DFT results

DFT (r2SCAN) run on Ca4Ni4Al (space group C2/m, No. 12) finished: mean distance from the Al site to its 4 nearest neighbours = 2.433 Å
DFT (r2SCAN) run on Al4N3P (space group Cm, No. 8) finished: mean distance from the Al site to its 4 nearest neighbours = 2.021 Å
DFT (r2SCAN) run on Al3GaS4Te2 (space group Cm, No. 8) finished: mean distance from the Al site to its 4 nearest neighbours = 2.386 Å
DFT (r2SCAN) run on Al3B2As4Sb (space group Cm, No. 8) finished: mean distance from the Al site to its 4 nearest neighbours = 2.449 Å
DFT-PBEsol run on Al2ZnSnN4 (space group Pm, No. 6) finished: mean distance from the Al site to its 4 nearest neighbours = 1.931 Å
hybrid DFT (HSE06) run on AgCd2AlSe4 (space group Cm, No. 8) finished: mean distance from the Al site to its 4 nearest neighbours = 2.454 Å